Simulation summary

[HSE06 ΔSCF on r2SCAN+rVV10 geometries] (101) surface of α-cristobalite SiO2 with a single-silanol density of 4.9 nm⁻², Al atom (in C2H4Al; bonded to 2 C, and to 2 O of the surface) of the adsorbed product of the step O-AlEt2* → O-Al(CH2CH2)* + C2H6 (earlier: AlEt3 monomer binds at O-H and loses Et as C2H6), surface coverage 0.61 nm⁻² (remark: its lab check passed, but had no case like this; its calibration, in a metal, may not carry over; the product may have lower forms): EB(Al 2p3/2) (adsorbate-free surface E_vac = 0, calibrated to one experimental line) = 79.23 eV
[HSE06 ΔSCF on r2SCAN+rVV10 geometries] bare α-Al2O3(0001), surface Al atom (bonded to 3 O, and to Si of the adsorbate; 0.5 Å above the adsorbate-free surface's top heavy atom) beside intact adsorbed SiH2, coverage 0.73 per nm² (remark: its lab check passed, but had no case like this; its calibration, in a metal, may not carry over; at best metastable, as a reacted form is lower): EB(Al 2p3/2) (adsorbate-free surface E_vac = 0, calibrated to one experimental line) = 78.23 eV